Calculated properties

1. c-boron nitride, Co-for-B substitution (CoB), Q = +1, S = 1/2, point group ~Cs: DFT-HSE06 net spin magnetization summed over all B sites 0.03 electrons, net spin magnetization summed over all Co sites 0.85 electrons, net spin magnetization summed over all N sites 0.12 electrons